Calculated properties

Compound  Space group  System  Method  Volume [Å³ per atom]
monoclinic Ge1 O6 Si2  C2  -1% [100] uniaxial strain  PBE  13.6